antifluorite Mg₂Sn (111) surface in Fm-3m, 11.8 Å thick film by r²SCAN => γ_surf 0.5 J/m2
SnC in P63mc by HSEsol => theoretical minimum direct band gap 1.775 eV